DFT results

Compound  Space group  Case  Functional  Remark  Density of states N(E) averaged over approximately EF ± 0.4 eV [states/eV per atom]
CaY2In9  P4/mmm  Sn substituting for In (site 1 of 4), 1 in 18  HISS  -  0.393
SrCa2Mg9  R-3m  yttrium replacing calcium, 1 out of 8  DFT-HSE06  -  0.513
TaV2W3  P4/mmm  neutral vanadium vacancy, 24 atoms per supercell  BEEF-vdW  -  0.884
Ti6Al2N  P-3m1  neutral titanium on the aluminum site, 27 atoms per supercell  optB88-vdW  -  1.013
auricupride (AuCu3)  -  tantalum replacing copper, 1 out of 24  DFT-HSE06  -  0.297
Ni4AuS8  F-43m  iron replacing gold, 1 out of 4  DFT-HSE06  -  0.314
PdNi2S4  I41/amd  neutral nickel on the palladium site, 28 atoms per supercell  DFT-PBEsol  -  0.573
WRu6Al5  Cmmm  -  mBEEF  -  0.513
BaSbAs  P21/m  strontium replacing barium, 1 out of 8  DFT-HSE06  -  0.251
Sc4AsS3  I4/mmm  -  DFT-PBEsol  -  0.459
CuInSn2  P4/mmm  gallium replacing indium, 12.5% Ga doping  DFT-HSE06  doubtful: the k-mesh, or the interpolation on it, may be too coarse  0.323
Zr6NbC7  R-3m  hafnium replacing zirconium (site 1 of 3), 1 out of 18  SG4  -  0.218
ScPd5S  P4/mmm  neutral palladium vacancy (11-fold site), 28 atoms per supercell  DFT-r2SCAN  -  0.405
V7Pt  Im-3m  iron replacing platinum, 1 out of 4  DFT-r2SCAN  doubtful: the average over energy may be far from the value at the Fermi level itself, and can even change the other way  1.104
ZrNbRu2  P4/mmm  neutral ruthenium on the zirconium site, 32 atoms per supercell  r2SCAN+SOC  -  0.651
La4As2SbBi  P2/m  -  rVV10  doubtful: the average over energy may be far from the value at the Fermi level itself, and can even change the other way  0.210
Pd3Te2  Cmcm  platinum replacing palladium (9-fold site), 8.33% Pt doping  DFT-HSE06  -  0.406
Cu3Al  P63/mmc  neutral hydrogen interstitial defect, 24 atoms per supercell  WC  -  0.290
ZrNb5Ir2  P-4m2  -  DFT-r2SCAN  -  0.623
VNi  P4/nmm  Au substituting for Ni, 1 in 16  rMS-RPBEl  -  0.916
Si3GeSn2  P3m1  neutral silicon on the tin site (site 4 of 4), 36 atoms per supercell  DFT-HSE06  -  0.137
NbPd14Zn  P4/mmm  neutral palladium vacancy (site 4 of 5), 32 atoms per supercell  r2SCAN+D3(BJ)-ATM  -  0.888
CaLaAuZn  F-43m  copper replacing gold, 1 out of 8  DFT-PBEsol  -  0.679
Sc3Pd2Ge4  C2/m  -  DFT-PBEsol  -  0.423